Calculated properties

## Ba2Ca2Zn2AsPBi2 (space group Cm, No. 8), at 3 GPa
PBEsol results
atomic volume: 26.8 Å3/atom

## In3Ga2N5 (space group I-4m2)
r2SCAN results
atomic volume: 13.8 Å3/atom

## CS2 (space group P4_2/mnm, No. 136)
optB86b-vdW results
atomic volume: 26.0 Å3/atom

## UCuP2 (space group P4/nmm)
SevenNet-0 (machine-learned potential) results
remark: without LO-TO splitting
highest-frequency Γ mode without LO–TO splitting: 288 cm⁻¹

## Y3O2 (space group R-3m, No. 166)
r2SCAN results
C44: 47.70 GPa
Poisson's ratio (Voigt–Reuss–Hill average): 0.268
longitudinal acoustic velocity (polycrystalline average): 5.493 km s⁻¹
isotropic aggregate V_S: 3.092 km s⁻¹
Debye temperature derived from elastic moduli: 391.0 K

## Au2CuBi (space group P4/mmm, No. 123)
PET-MAD-S 1.6 (machine-learned potential) results
remark: without LO-TO splitting
highest-frequency Γ mode without LO–TO splitting: 149 cm⁻¹

## Mn2Mo3Pt2Ni3 (space group P4/mmm), -2% biaxial strain in the (110) plane
r2SCAN results
remark: doubtful
atomic volume: 13.4 Å3/atom

## In3BP3As (space group Amm2, No. 38)
BEEF-vdW results
E_form: 0.08 eV/atom

## ZnCdSe4 (space group P21/c)
PBEsol results
isotropic aggregate V_S: 1.972 km s⁻¹
Debye temperature derived from elastic moduli: 234.7 K

## InGa4AlN6 (space group P3, No. 143), -0.5% uniaxial strain along [0001]
PET-OMAD-S (machine-learned potential) results
atomic volume: 11.8 Å3/atom

## CsSnI2Br perovskite (space group P4/mmm)
WC results
remark: doubtful: it includes the strain energy of another functional's geometry
E − E(Pmmm): -25.79 meV/atom

## Hg3Cd5S7Se (space group P3m1)
r2SCAN results
directionally averaged hole effective mass (harmonic mean): 0.226 m0

## CdFeC2O6 (space group R-3, No. 148), spins alternating (0001) planes
PBEsol results
remark: doubtful: the cells may be in different spin or electronic states, so their differences needn't come from the stated change
energy relative to the ferromagnetically initialized state: 1.99 meV per Fe atom

## Mg2ScPd9 (space group R-3m)
MACE-MPA-0 (machine-learned potential) results
arithmetic mean of the Voigt and Reuss shear moduli: 27.07 GPa
Hill-averaged Young's modulus: 75.60 GPa
C11: 183.1 GPa
C12: 103.4 GPa
C13: 78.61 GPa
C33: 205.8 GPa

## La2SbSe (space group Fd-3m)
r2SCAN results
cell parameter a: 12.67 angstrom
crystal density: 6.249 g cm⁻³
average nearest-neighbour interatomic distance: 3.147 angstrom
shortest Se–neighbor distance in the first coordination shell: 3.126 angstrom
maximum first-shell bond length around selenium: 3.126 angstrom

## Ta2O5 (space group Pnma, No. 62), on the lattice of V2O5
HSE06 results
lowest photon energy hν with α ≥ 10 μm⁻¹: 5.433 eV
R at 589 nm: 12.40 %
589 nm refractive index: 2.087
extinction coefficient κ (λ = 589 nm): 0.000
193 nm refractive index: 2.737
extinction coefficient κ (λ = 193 nm): 0.980
experimental value: unstrained Ta2O5 (phase not stated): refractive index = 2.28 (at 400 nm)

## RbKCuP (space group P2_1/m, No. 11)
r2SCAN results
electron effective mass m*: 0.41 m0

## SnS2 (space group Fd-3m, No. 227)
HSE06 results
calculated direct band gap: 2.192 eV
experimental value: SnS2 (CdI2 type (C6), P-3m1): smallest direct gap = 2.88 eV (direct transition, optical absorption)

## As4GeS8 (space group F-43m, No. 216)
vdW-DF3-opt2 results
minimum optical phonon frequency ω_min at the Γ point (imaginary modes negative): 59.85 cm⁻¹

## Zr2Si (space group I4/mcm, No. 140), +1.5% uniaxial strain along [001]
PBEsol results
DOS within ~0.2 eV of E_F: 0.585 states/eV per atom
strain energy: 2.763 meV/atom
σ (uniaxial, tension positive): 2.808 GPa

## C13H10N4S5 (space group C2)
DD-RSH-CAM results
calculated E_gap: 1.48 eV

## FeAl (space group Pm-3m), +4.5% shear strain between [001] and [110]
r2SCAN+SOC results
magnetic moment per atom: 0.41 μB/atom

## α-NiMoO4, +2.4% biaxial strain in the (001) plane
HISS results
calculated E_gap: 4.94 eV
experimental value: unstrained NiMoO4 (C2/m): optical gap = 2.81 eV (powder, UV-Vis diffuse reflectance)

## ordered In0.5Ga0.5F3 (space group R-3, No. 148)
PBEsol results
total (electronic + ionic) dielectric constant: 6.4

## CaLaGdCu6 (space group P6/mmm, No. 191)
r2SCAN results
DOS within ~0.4 eV of E_F: 0.578 states/eV per atom
spin polarization near E_F: 5.20 %
largest local magnetic moment (spin contribution): 7.242 μ_B

## Ni4Cu3Zn (space group I4/mmm, No. 139), -2.4% biaxial strain in the (100) plane, other dimensions held
PBEsol results
strain energy: 19.74 meV/atom
⟨σ_∥⟩ (tension positive): -12.68 GPa

## Mn2AlPt (space group P4/mmm, No. 123)
AM05 results
remark: not the ground state
DOS within ~0.2 eV of E_F: 0.862 states/eV per atom
mean magnitude of the group velocity on the Fermi surface: 3.271 10⁵ m/s
spin polarization near E_F: -0.37 %
largest local magnetic moment (spin contribution): 2.438 μ_B

## Ce2AsCl2I (space group P4mm)
optB86b-vdW results
DOS within ~0.2 eV of E_F: 2.444 states/eV per atom
spin polarization near E_F: 96.13 %
largest local magnetic moment (spin contribution): 0.996 μ_B

## ordered Mg0.2Hg0.8S (space group P6_3mc, No. 186)
r2SCAN+D4 results
remark: doubtful: it includes the strain energy of another functional's geometry
configurational energy relative to the ordered P3m1 structure containing 20% unlike pairs: 0.321 meV/atom

## Mg2Pt2ZnIn (space group P-4m2, No. 115)
WC results
remark: doubtful: it includes the strain energy of another functional's geometry
E_form: -0.45 eV/atom

## Mn3S2Te (space group P63mc)
r2SCAN results
atomic volume: 25.4 Å3/atom

## Ga2AlN3 (space group P3m1, No. 156)
HSE06 results
cell parameter a: 3.157 angstrom
c lattice constant: 15.35 angstrom
crystal density: 5.225 g cm⁻³
average nearest-neighbour interatomic distance: 1.916 angstrom
shortest Al–neighbor distance in the first coordination shell: 1.891 angstrom
maximum first-shell bond length around aluminum: 1.910 angstrom